First-principles data

Within r²SCAN, Sc<sub>4</sub>GaPSe<sub>2</sub> in P2/m, No. 10 is found to have a Re(ε) at 633 nm of 3.4 and an ε<sub>2</sub> at 633 nm of 11. Within r²SCAN, YNiGe<sub>3</sub> in Cmmm, No. 65 is found to have a Re(ε) at 633 nm of 1.8 and an ε<sub>2</sub> at 633 nm of 22. Within r²SCAN, Ta3BC2 in I4/mmm is found to have a Re(ε) at 633 nm of 3.7 and an ε<sub>2</sub> at 633 nm of 8.7. W<sub>3</sub>Ir<sub>2</sub>N in P4<sub>1</sub>32, No. 213 was studied in r²SCAN, where its Re(ε) at 633 nm equals 9.2 and its ε<sub>2</sub> at 633 nm equals 36. Sr<sub>3</sub>SbSe<sub>4</sub> in I4/mmm, No. 139 was studied in r2SCAN+rVV10, where its Re(ε) at 633 nm equals 2.0 and its ε<sub>2</sub> at 633 nm equals 0.25. ScNi5Si2 in Immm was studied in r²SCAN, where its Re(ε) at 633 nm equals -7.8 and its ε<sub>2</sub> at 633 nm equals 20. NbVW<sub>4</sub>Mo<sub>2</sub> in P-4m2, No. 115 was studied in r²SCAN, where its Re(ε) at 633 nm equals -1.3 and its ε<sub>2</sub> at 633 nm equals 24. Within r²SCAN, Y<sub>2</sub>MnRu<sub>3</sub> in R-3m, No. 166 is found to have a Re(ε) at 633 nm of -7.6 and an ε<sub>2</sub> at 633 nm of 27. Within r²SCAN, SrY<sub>12</sub>Ni<sub>6</sub> in Im-3, No. 204 is found to have a Re(ε) at 633 nm of -2.0 and an ε<sub>2</sub> at 633 nm of 21. Within r²SCAN, Ti<sub>2</sub>CoIr<sub>2</sub>AuAl<sub>2</sub> in P-4m2, No. 115 is found to have a Re(ε) at 633 nm of 7.3 and an ε<sub>2</sub> at 633 nm of 17. Cd2OSe in Cmc21 was studied in r²SCAN, where its Re(ε) at 633 nm equals 7.2 and its ε<sub>2</sub> at 633 nm equals 1.9. Within r²SCAN, Mg<sub>4</sub>Rh<sub>3</sub>Pt in I4/mmm, No. 139 is found to have a Re(ε) at 633 nm of -8.4 and an ε<sub>2</sub> at 633 nm of 15.